DFT results

At the r²SCAN level, a substitutional B impurity at the Si site adjacent to a substitutional Sc impurity at the Si site in 4H-SiC (in its lowest form at each charge) (remark: not checked against measurements) shows a lowest principal value of the elastic dipole tensor for q = -1, EF = E_VBM (positive = expansive) of 0.5 eV, an intermediate principal value of the force dipole tensor (elastic dipole, positive for dilation of the crystal) in the -1 charge state, EF at the valence band top of 4.6 eV and a maximum principal elastic dipole, charge -1, EF − E_VBM = 0 (positive for expansion) of 5.4 eV.
At the DD-r2SCAN level, a substitutional Sc impurity at the Al site adjacent to a substitutional Ti impurity at the Al site in wurtzite AlN (in its lowest form at each charge) (remark: not checked against measurements) shows a lowest principal value of the elastic dipole tensor for q = -1, EF = E_VBM (positive = expansive) of 3.6 eV, an intermediate principal value of the force dipole tensor (elastic dipole, positive for dilation of the crystal) in the -1 charge state, EF at the valence band top of 28.0 eV and a maximum principal elastic dipole, charge -1, EF − E_VBM = 0 (positive for expansion) of 28.7 eV.